DFT results

We ran r2SCAN on rhombohedral lithium metatantalate [R3c] (LiNbO3 prototype, [2-1-10] tensile loading, all other stresses zero) and found that its distance between the Li-O neighbours that the load stretches most (at 0% tensile strain) is 2.034 Å, its distance between the Li-O neighbours that the load stretches most (at 1% tensile strain) is 2.059 Å, its distance between the Li-O neighbours that the load stretches most (at 2.5% tensile strain) is 2.102 Å, its distance between the Li-O neighbours that the load stretches most (at 5% tensile strain) is 2.184 Å, its distance between the Li-O neighbours that the load stretches most (at 7.5% tensile strain) is 2.359 Å and its distance between the Li-O neighbours that the load stretches most (at 8.1% tensile strain) is 2.449 Å.
We ran ωB97M-V//ωB97X-D3(BJ) on the gas-phase reaction HfCpCl3 + HOSiH2OSiH2OH → Hf(OSiH2OSiH2OH)CpCl2 + HCl (second reactant: a molecular model of a pair of neighbouring silanols; surface modeled: silica) (remark: another of the model's groups binds in the highest saddle, which may lie too low) and found that its Eckart tunneling factor at the highest transition state (100 °C) is 1, its Eckart tunneling factor at the highest transition state (200 °C) is 1, its Eckart tunneling factor at the highest transition state (300 °C) is 1 and its Eckart tunneling factor at the highest transition state (400 °C) is 1.
When an F atom (in C2F3O2; bonded to C, and to Zr of the surface) of reacted CF3COOH (split into C2F3O2 (on Zr) and H (on O)) on hydroxylated m-ZrO2(-111) at a bridging OH coverage of 4.5 nm⁻² (adsorbed at a surface density of 0.75 × 10¹⁴ per cm²) is calculated with PBEsol ΔSCF on r2SCAN+rVV10 geometries (remark: its lab check passed, but had no case like this; other products may be lower), the core-level F 1s binding energy (from the vacuum level of the adsorbate-free surface, calibrated to one measured line) is 693.05 eV.
When the reaction Ti(CH3CH(CH3)O)2(NH2)* + H* → Ti(CH3CH(CH3)O)(NH2)* + CH3CH(CH3)OH* on N/Ti-terminated TiN(100) is calculated with RPBE//rev-vdW-DF2 (remark: the saddle is only one stage's, and another may be higher; DFT didn't follow the whole path), the activation barrier from the separately adsorbed reactants is 1.36 eV.
We ran rev-vdW-DF2 with HSE06 band edges on the Na_Y defect in rhombohedral yttrium oxide fluoride (Δμi = 0 for all elements, relative to the elemental phases) (remark: not checked against measurements) and found that its formation energy with Fermi level in mid gap is 5.59 eV and its most stable charge with Fermi level in mid gap is -2 e.
We ran B2GP-PLYP-D3(BJ)//ωB97X-D3(BJ) on the gas-phase dissociative ionization e⁻ + AlCl2(NMe2) → AlCl(NMe2)⁺ + Cl + 2 e⁻ (remark: not checked against measurements) and found that its thermochemical threshold energy at 0 K is 12.11 eV.
We ran RPBE//rev-vdW-DF2 on the decomposition of chemisorbed or physisorbed NCHCHN to surface-bound CHCHN and N on Al/Ni-terminated NiAl(110) and found that its activation barrier from the adsorbed reactant is 1.95 eV.
When an O atom (neighbours Ga at 1.81 Å (which has 4 O), Ga at 1.92 Å (5 O), In at 2.19 Å (6 O); 1.67 Å from the defect) at an O vacancy (charge +2; the missing O was bonded to 3 Ga; nearest metals Ga at 2.0 Å, Ga at 2.1 Å, Ga at 2.2 Å, Zn at 2.7 Å and Zn at 3.1 Å) in amorphous In-Ga-Zn oxide (In:Ga:Zn = 1:2:1) is calculated with r2SCAN with a full core hole (remark: such values missed their lab check; a learned potential made the glass), the shift of the onset of the O K-edge absorption (relative to the same atom without the defect) is 0.49 eV and the shift of the centroid of the O K-edge absorption (relative to the same atom without the defect) is -0.23 eV.
When B on Si's site next to P on Si's site in 4H-SiC [P63mc] (in its lowest form at each charge) is calculated with HSE06 (remark: not checked against measurements), the change in formation energy at a hydrostatic volume change of -1.5% (charge 0) is -202 meV, the change in formation energy at a hydrostatic volume change of +1.5% (charge 0) is 194 meV, the change in formation energy at -2% biaxial strain in the (001) plane (charge 0) is -516 meV, the change in formation energy at +2% biaxial strain in the (001) plane (charge 0) is 455 meV, the change in formation energy at -1% strain under uniaxial stress along [100] in the most favourable orientation (charge 0) is -99 meV and the change in formation energy at +1% strain under uniaxial stress along [100] in the most favourable orientation (charge 0) is 92 meV.
We ran PBE0-D3(BJ)//ωB97X-D3(BJ) on ion-pair production in the gas phase (e + SnF4(AsH3) → AsH3⁺ + SnF4⁻ + e) (remark: not checked against measurements) and found that its thermochemical threshold energy at 0 K is 7.68 eV.
We ran r2SCAN+rVV10 on tetragonal Hf0.75Zr0.25O2 (P42/nmc) whose O sites are 3.12% vacant, uncompensated (fully relaxed, single Hf24Zr8O62 SQS) (remark: not checked against measurements) and found that its shortest edge of the pseudocubic cell is 5.048 Å, its middle edge of the pseudocubic cell is 5.054 Å and its longest edge of the pseudocubic cell is 5.170 Å.
When Sb vacancy at the (110) antiphase boundary in cubic gallium(III) antimonide [F-43m] (defect charge +1, its bulk site taken as zero) is calculated with r2SCAN (VASP) (remark: not checked against measurements), the site energy (1.2 Å from the fault's middle, beside 3 Ga and 1 Sb) is -0.740 eV, the site energy (3.2 Å from the fault's middle, beside 4 Ga) is -0.030 eV and the site energy (5.4 Å from the fault's middle, beside 4 Ga) is -0.016 eV.
We ran rev-vdW-DF2 on the reaction NiCl2* + H* → NiCl* + HCl* on Ni/Si-terminated NiSi(111) (remark: the saddle is only one stage's, and another may be higher; DFT didn't follow the whole path) and found that its Ni-Cl distance in the transition state (breaking bond) is 2.37 Å, its Cl-H distance in the transition state (forming bond) is 1.49 Å, its magnitude of the transition state's imaginary frequency (rigid slab) is 403 cm-1, its net Bader charge on the adsorbate in the transition state is -0.82 e and its zero-point correction to the forward barrier is -0.11 eV.
We ran r2SCAN on a Si DB (back bonds: 2 Ge, 1 Si) near the HfO2/SiO2/Si0.75Ge0.25(001) interface (Si0.75Ge0.25 pseudomorphic to Si) (0.6 Å into the Si0.75Ge0.25 from interface 4, the lower (001) face of Si0.75Ge0.25 against SiO2, total charge 0, reaction: Si-H → bare Si + H on a nearby anion) (remark: one path at one site in one model; the same calculation in HSE06 missed its lab check) and found that its forward barrier is 2.32 eV.
When the C_i defect in hexagonal cadmium(II) selenide is calculated with r2SCAN+rVV10 (remark: the spin is unsure; a lower state may be missing), the unpaired electrons (charge +3) is 1, the unpaired electrons (charge +2) is 0.0, the unpaired electrons (charge +1) is 1, the unpaired electrons (charge 0) is 2, the local moment on the C atom (charge +3, in its PAW sphere) is 0.41 μB and the local moment on the C atom (charge +1, in its PAW sphere) is 0.22 μB.
We ran RPBE//r2SCAN+rVV10 on the reaction O-SiMe2(NMe2)* + OH → O-SiMe2(OH)* + NMe2 (ligand's substitution by a radical; following O-H* + SiMe2(NMe2)2 → O-SiMe2(NMe2)* + HNMe2; the grafted Si is bonded to one O of the surface) on α-cristobalite SiO2(101) with 4.9 Q3 silanols (single Si-OH) per nm² (periodic surface cell, 1.63 nm²) (remark: not checked against measurements) and found that its reaction energy (from the separated reactants to the separated products) is -1.91 eV.
We ran ωB97M-V//r2SCAN+rVV10 on SiH3(NMe2) adsorbed on hydroxylated monoclinic HfO2(-111), with 2.3 terminal OH, 2.3 bridging OH and 2.3 H2O per nm² (coverage 0.76 per nm², intact) (remark: not checked against measurements) and found that its adsorption energy (negative if bound) is -1.01 eV.
We ran HSE06 on one added water molecule (whole or as two hydroxyls) in amorphous In-Zn oxide (In:Zn = 1:1) (at a site beside a void where it rests at charge 0 as two hydroxyls, with O bonded to Zn at 1.91 Å, Zn at 2.03 Å, In at 2.34 Å, and O bonded to Zn at 1.97 Å, In at 2.23 Å, Zn at 2.29 Å) (remark: a learned potential made the glass; not checked against measurements, and a related check on crystals missed; one site in one model) and found that its energy as two hydroxyls less that as the whole molecule is -0.54 eV.
We ran rev-vdW-DF2 on the SiN(C(CH3)(NCH3))(CH3) adsorbate on Si-terminated CoSi2(111) and found that its shortest bond from adsorbate N to surface Si is 1.89 Å, its shortest bond from adsorbate Si to surface Co is 2.40 Å, its shortest bond from adsorbate Si to surface Si is 2.41 Å, its longest C-N bond length within the adsorbate is 1.47 Å, its C-C bond length within the adsorbate is 1.50 Å and its N-Si bond length within the adsorbate is 1.81 Å.
When interstitial O in rutile MgF2 [P42/mnm] is calculated with G0W0@r2SCAN + r2SCAN relaxation energies (remark: a lower state may be missing; the host's gap may be too narrow; not converged with the cell's size; not checked against measurements), the transition level above valence band (+1/0) is 2.33 eV and the transition level above valence band (0/-1) is 6.52 eV.
When interstitial O in loosely packed, low-density amorphous InGaZnO4 (5.24 g/cm³) (at a site where it rests at charge 0 as a peroxide ion, with O bonded to Ga at 1.93 Å, Zn at 2.25 Å, In at 2.48 Å, and O bonded to Zn at 2.11 Å, In at 2.15 Å, Zn at 2.38 Å, Fermi level at the conduction band minimum, against ½O2) is calculated with HSE06 (relaxed in HSE06) (remark: a learned potential made the glass; not checked against measurements, and a related check on crystals missed; one site in one model), the formation energy (charge 0) is 0.73 eV and the formation energy (charge -2) is -1.66 eV.
We ran r2SCAN + spin-orbit coupling on L12 Pt3Ag (after r2SCAN structural relaxation) and found that its ballistic conductance per area (across the (001) plane) is 0.985 ×10¹⁵ S/m², its ballistic conductance per area (across the (110) plane) is 0.987 ×10¹⁵ S/m² and its ballistic conductance per area (across the (111) plane) is 0.972 ×10¹⁵ S/m².
When AlN(10-10), with one OH on each top Al and one H on each top N, after replacing 2.2 OH per nm² by Cl (0.93 nm^2 surface supercell) is calculated with r2SCAN+rVV10 (remark: the starting surface has a lower form), the number of broken back bonds in the cell is 0.0.
We ran r2SCAN ΔSCF on r2SCAN+rVV10 geometries on a surface Al atom (bonded to 6 Ru and 4 Al, and to Hf of the adsorbate; 0.1 Å above the adsorbate-free surface's top heavy atom) beside intact adsorbed HfCp(NMe2)3 on bare RuAl(110) (coverage 1.00 per nm²) (remark: its lab check passed, but had no case like this; partly dissociated, with a bond stretched by over 18%; its calibration, in a metal, may not carry over; at best metastable, as a reacted form is lower) and found that its core-level Al 2p3/2 binding energy (from the Fermi level, calibrated to one measured line) is 72.07 eV.